Hf4Fe3Co (space group P4/mmm)
functional: MACE-MPA-0 (machine-learned potential)
minimum optical phonon frequency ω$_{min}$ at the Γ point (imaginary modes negative): 54.21 1/cm

orthorhombic In1 N5 Sc3 Y1 (space group Imm2)
functional: evGW0@PBEsol
theoretical direct gap E$_g$,dir: 1.685 eV
median energy of optical transitions: 6.099 eV

triclinic Al2 Rb2 S1 Se3 (space group P1), at 2 GPa
functional: HSE06
atomic volume: 28.6 Å3/atom

orthorhombic Cu2 Mn3 Zn3 (space group Immm)
functional: r²SCAN
magnetic moment per atom: 1.43 μB per atom

trigonal S1 Zn1 (space group P3m1)
functional: GGA-PBEsol
enthalpy of formation: -0.83 eV atom⁻¹
experimental value: S1 Zn1 (zincblende, F-43m): formation enthalpy = -1.068 eV/atom (298.15 K)

cubic La1 Mn3 O4 (space group Pm-3n)
functional: SevenNet-0 (machine-learned potential)
bulk elastic modulus: 83 GPa

tetragonal Mn1 Zn1 Zr2 (space group P4/mmm), at 5 GPa
functional: mBEEF
DOS within ~0.2 eV of E$_F$: 0.695 states/eV per atom
mean magnitude of the group velocity on the Fermi surface: 3.720 10⁵ m/s

tetragonal Ba1 Co1 Cu1 Lu1 O5 (space group P4mm)
functional: r²SCAN
refractive index n (λ = 589 nm): 1.975
refractive index n (λ = 193 nm): 2.145
k at 193 nm: 0.631

orthorhombic Cl1 Ho1 S1 (space group Pmmn)
functional: rev-vdW-DF2
magnetic moment per atom: 1.33 μB per atom

orthorhombic Ce1 Pt1 Zn2 (space group Cmcm)
functional: PET-OMat-S (machine-learned potential)
minimum optical phonon frequency ω$_{min}$ at the Γ point (imaginary modes negative): 66.92 1/cm

cubic Ag7 Ge1 (space group Fm-3m), +1% biaxial strain in the (001) plane, other dimensions held
functional: HSE06
DOS within ~0.2 eV of E$_F$: 0.310 states/eV per atom

NiTi2Ge2 (space group C2/m)
functional: GGA-PBEsol
atomic volume: 14.5 Å3/atom

tetragonal Cd1 Ga1 Ni4 Ti2 (space group P4/mmm), on the lattice of Ti2Ni4InGa
functional: HSEsol
remark: doubtful: it relaxed to a cell whose proportions differ from the given one's by over 8%
DOS within ~0.2 eV of E$_F$: 0.555 states/eV per atom

C6H4S4 (space group P21/c), at 4.5 GPa
functional: PET-MAD-S 1.6+D3(BJ) (machine-learned potential)
minimum optical phonon frequency ω$_{min}$ at the Γ point (imaginary modes negative): -37.93 1/cm

tetragonal Ag2 Ba1 F2 Pb1 Te2 (space group P4mm)
functional: GGA-PBEsol
enthalpy of formation: -1.45 eV atom⁻¹

monoclinic O2 Sn1 Zn1 (space group P2$_1$/m)
functional: LDA
hole conductivity effective mass (directional harmonic mean): 1.187 m₀